Computed values

## polar Pca2_1 Hf0.5Zr0.5O2(001) slab between the N faces of two TiN(111) electrodes shorted together, 8 cation planes thick, ordered alloy, rock-salt TiN strained to fit the film, abrupt single-domain model, polarization counted from cubic fluorite, with 1 O added for each outermost cation at its top interface, polarized toward the top interface
RPBE on r²SCAN+rVV10 geometries results
remark: not checked against measurements; an electrode reconstructed; an electrode reconstructed in the reference capacitor; includes any change in the interface's reconstruction
oxidation energy of the stoichiometric interface (relative to O2 at 0 K, uncorrected): -2.82 eV per O added

## a shorted capacitor of polar (Pca21) Hf0.5Zr0.5O2 (111) between Ir(111) electrodes, 6 cation planes thick, ordered alloy, fcc Ir strained to fit the film, abrupt single-domain model, polarization counted from cubic fluorite, with 1/2 O added for each outermost cation at its top interface, polarized toward the top interface
r²SCAN+rVV10 results
remark: not checked against measurements; includes any change in the interface's reconstruction
oxidation energy of the stoichiometric interface (relative to O2 at 0 K, uncorrected): -2.27 eV per O added

## hexagonal wurtzite Al0.67Sc0.33N(0001) slab between the Ti-terminated (111) surfaces of two TiN electrodes shorted together, 8 cation planes thick, ordered alloy with zigzag chains of the rarer cation, rock-salt TiN strained to fit the film, single domain, with 1/3 O added for each outermost cation at its top interface, polarized toward the top interface
RPBE on r²SCAN+rVV10 geometries results
remark: not checked against measurements; the electrode is strained by up to 5.6%; includes any change in the interface's reconstruction
oxidation energy of the stoichiometric interface (relative to O2 at 0 K, uncorrected): -4.37 eV per O added

## ferroelectric orthorhombic (Pca2_1) Hf0.5Zr0.5O2(111) sandwiched between short-circuited Rh(111) electrodes, 6 cation planes thick, ordered alloy, fcc Rh strained to fit the film, abrupt single-domain model, polarization counted from cubic fluorite, with 1 O added for each outermost cation at its top interface, polarized toward the top interface
PBEsol with a finer k-mesh on r²SCAN+rVV10 geometries results
remark: not checked against measurements; includes any change in the interface's reconstruction
oxidation energy of the stoichiometric interface (relative to O2 at 0 K, uncorrected): -1.83 eV per O added